Calculated properties

[LAK] N_O in a stack of (010)-oriented m-HfO2 between (001)-oriented TiN electrodes with an O excess of 3.7 nm⁻², N = 9.4×10¹³ cm⁻², m-HfO2 site coordinated to 3 Hf, 4.3 Å from the electrode's outermost plane at interface 1 (remark: one site in one model; another charge is nearly as low): Bader electron transfer from the defect to the electrode = -0.37, Bader partial charge of N = -1.79 e